Compound & Space group & Case & Method & Result \\
\hline
BaSrGeS4 & P21/m & -1.6% uniaxial strain along [100] & DFT-HSE06 & longest S–X distance (X = first-shell neighbor) 2.208 Å; mean lateral strain ε$_{lat}$ 0.430 % \\
Ta2PdS6 & C2/m & +3% biaxial strain in the (100) plane & r2SCAN+D3(BJ) & longest S–X distance (X = first-shell neighbor) 2.603 Å; strain perpendicular to the (100) plane -1.449 % \\
dimorphite (tetraarsenic trisulfide) & - & at 2 gigapascals & HSE06+D3 & longest S–X distance (X = first-shell neighbor) 2.237 Å; volume change -16.97 % \\
C10H4Cl5NO2S & P-1 & -1% uniaxial strain along [001] & r2SCAN+D3(BJ) & longest S–X distance (X = first-shell neighbor) 1.775 Å; mean lateral strain ε$_{lat}$ 0.405 % \\
orthorhombic PbGe$_{2}$SSe$_{2}$ & Imm2, No. 44 & at 6 gigapascals & DFT-r2SCAN & longest S–X distance (X = first-shell neighbor) 2.808 Å; volume change -11.59 % \\
orthorhombic Sc$_{3}$SiS$_{2}$ & Immm, No. 71 & biaxially strained by -1% in the (001) plane & DFT-r2SCAN & longest S–X distance (X = first-shell neighbor) 2.659 Å; strain perpendicular to the (001) plane 0.607 % \\
orthorhombic LaPS & Pnma, No. 62 & +3% strain applied along the [100] axis & DFT-HSE06 & longest S–X distance (X = first-shell neighbor) 3.078 Å; mean lateral strain ε$_{lat}$ -0.569 % \\
orthorhombic Cu$_{2}$CoSnS$_{4}$ (copper cobalt tin sulfide) & Fmm2, No. 42 & -3% strain applied along the [010] axis & DFT-PBEsol & longest S–X distance (X = first-shell neighbor) 2.472 Å; mean lateral strain ε$_{lat}$ 1.030 % \\
monoclinic RbCr$_{5}$S$_{8}$ & C2/m, No. 12 & biaxially strained by +1% in the (001) plane & DFT-r2SCAN & longest S–X distance (X = first-shell neighbor) 2.547 Å; strain perpendicular to the (001) plane -0.659 % \\
orthorhombic KInS$_{2}$ & Pna2$_{1}$, No. 33 & biaxially strained by +2% in the (100) plane & DFT-r2SCAN & longest S–X distance (X = first-shell neighbor) 2.507 Å; strain perpendicular to the (100) plane -1.593 % \\
orthorhombic Ag$_{3}$PS$_{4}$ (silver thiophosphate) & Pmn2$_{1}$, No. 31 & -1.2% strain applied along the [010] axis & DFT-r2SCAN & longest S–X distance (X = first-shell neighbor) 2.066 Å; mean lateral strain ε$_{lat}$ 0.790 % \\
C6H9N3S2 & P21 & +1.2% biaxial strain in the (001) plane & r2SCAN+D3(BJ) & longest S–X distance (X = first-shell neighbor) 1.676 Å; strain perpendicular to the (001) plane -0.161 % \\